Calculated properties

monoclinic ordered PtI1.5Cl0.5 [P21/c] was studied in r²SCAN+rVV10, where its formation enthalpy equals -0.3 eV per atom.
SrPd3O4 [Pm-3n] was studied in r²SCAN+rVV10, where its formation enthalpy equals -1.4 eV per atom.
monoclinic Ca2Ni2O5 [C2] was studied in r²SCAN+U, where its formation enthalpy equals -1.9 eV per atom.
Within r²SCAN+rVV10, cubic NaAcTe2 (111) [Fm-3m] is found to have a surface formation energy of 0.4 J/m^2.
Within VASP (PBEsol with hybrid band edges), zinc-doped GaAs containing 50 mol% GaSb, with a dopant concentration of 10^19.5 cm⁻³, grown at 550 °C and anion share 0.3 is found to have a log₁₀ of the hole density in cm⁻³ of 19.50, a decimal logarithm of the compensation charge density in cm⁻³ of 15.09, a log₁₀ of the solute saturation concentration in cm⁻³ of 19.58 and a solute supersaturation Δμ of -0.0294 eV.
Si: the Si(001) surface with 4 Ge added, structure 8e0dc8 was studied in our DFT code (PBEsol), where its energy relative to the starting structure equals -2.51 eV.
monoclinic Pr2YPt2 [C2/m] was studied in r²SCAN (remark: 4f moments left out), where its maximum on-site magnetic moment equals 0.08 μ_B, its net magnetization equals 0.04 T and its unsigned degree of spin polarisation at EF equals 7 %.
Within derived from our DFT code (HSE06), and from the study of self-trapping (r²SCAN+rVV10, with the carrier's self-interaction removed), monoclinic Cs3ScICl5 [C2/c] is found to have a calculated band gap Eg less the depth of the STH state of 2.35 eV.